Simulation summary

[r²SCAN+rVV10] amorphous ZrSiO4, one H2O molecule, at one cell's lowest site, centred 1.96 Å from the nearest atom of the undisturbed glass, closest contact H to O 1.60 Å, at rest (remark: a learned potential made the glass; bonds of the glass change; for the intact gas, which may also react with the glass): Bader charge of the molecule = 0.00 e, longest bond length in the molecule = 1.007 Å, largest displacement of an atom of the glass = 0.87 Å, strain energy of the glass = 0.61 eV
[RPBE//rev-vdW-DF2] surface reaction NH2N_ads → NH2_ads + N_ads on single-crystal Rh(100) (remark: not checked against measurements): reaction energy (each species adsorbed separately) = -1.33 eV
[r²SCAN+rVV10] OH-covered monoclinic HfO2(-111) (2.3 terminal OH nm⁻², 2.3 bridging OH nm⁻²), band of the antisymmetric Mo-F stretch of F bonded to Mo (mixed with the Mo-O stretch of OH bonded to Hf and Mo; one mode per cell) at the reacting site after the step O-MoF5* + H2O → O-MoF4(OH)* + HF (earlier: MoF6 binds at O-H and loses F as HF), 1.3 nm² surface cell (remark: other bonds also changed, which the equation doesn't show; the product may have lower forms): mean length of the stretching bonds = 1.873 Å, Cartesian force constant between the bond's two atoms (along the bond) = 20.2 eV/Å², share of the named motion in the band = 67 %
[HSE06 on r²SCAN geometries] amorphous indium-gallium oxide (2:1 In:Ga), O atom (bonded to 3 In and 1 Ga; 2.77 Å from the defect) at interstitial H (charge -1; as H on metal; nearest metals In at 1.7 Å, In at 2.7 Å, In at 2.9 Å, In at 3.3 Å and In at 3.4 Å) (remark: such values missed their lab check; a learned potential made the glass; usually not the lowest form at this charge; includes a lasting rearrangement of the glass): quadrupole coupling C_Q of ¹⁷O = 2.56 MHz
[r²SCAN-D4//rev-vdW-DF2] solid Ti(hmds)2(NMe2)Cl, molecular crystal, space group P21/c, 8 formula units per primitive cell, hypothetical packing copied from the Zr analogue (remark: the same calculation in rev-vdW-DF2 missed its lab check on differences between like compounds): static sublimation energy (no vibrations) = 113.9 kJ/mol, sublimation enthalpy at 298 K (estimated as the static energy minus 2RT) = 109.0 kJ/mol, D4 dispersion part of the static sublimation energy = 83.9 kJ/mol
[r2SCAN] amorphous In-Ga-Zn oxide (In:Ga:Zn = 1:2:1), Ga atom (bonded to 5 O; 4.00 Å from the defect) at an O vacancy with one H 2.4 Å away (charge -1; as H on metal; the missing O was bonded to 3 Ga; the metals nearest to the vacant site are Ga at 1.4 Å, Zn at 2.0 Å, Ga at 2.3 Å, Zn at 3.0 Å and Ga at 3.2 Å) (remark: such values missed their lab check; a learned potential made the glass; metals trap two of the electrons, and in HSE06 such forms are almost never as stable as charge +1): quadrupole coupling C_Q of ⁷¹Ga = -26.8 MHz, field-gradient asymmetry η = 0.65
[r²SCAN+rVV10] clean Si0.5Ge0.5(001)-2×1, band of the rock of SiH3 bonded to Si (2 modes per cell) at the reacting site after the step Si2H6(g) → Si2H5* + H* (at the two atoms of one dimer (bare Si and bare Si)), 2.5 nm² surface cell (remark: the product may have lower forms): share of the named motion in the band = 53 %
[B2GP-PLYP-D3(BJ)//ωB97X-D3(BJ)] gaseous Zr(SiMe3)(OMe)3, name: trimethoxo(trimethylsilyl)zirconium (remark: not checked against measurements; the ion is at best metastable; a dipole-bound anion wouldn't show in this basis): adiabatic electron affinity = -0.19 eV